| Formula | Space group | Case | Method | Remark | Substitutional energy [eV] |
|---|---|---|---|---|---|
| tetragonal ordered In₀.₃₇₅Ga₀.₆₂₅Sb | P4̄m2 | Cd substitutional on In (site 2 of 2), substitution level 1/6 | HSE06 | doubtful: it includes the strain energy of another functional's geometry | 0.72 |